Q: What does optB88-vdW on rev-vdW-DF2 geometries give for an ordered monolayer of the thiol C6H5F9S (R-SH → RS* + H*, R = 1H,1H,2H,2H-perfluorohexyl, H* on a surface anion) on clean anatase TiO2(101) surface (3.45 molecules/nm², 2 per cell) (remark: not checked against measurements; protons moved, so the layer isn't quite the equation's product)?
A: The per-molecule reaction energy ΔE_r (from the uncoated surface and gaseous reactant, ΔE_r < 0 favorable) is -1.57 eV.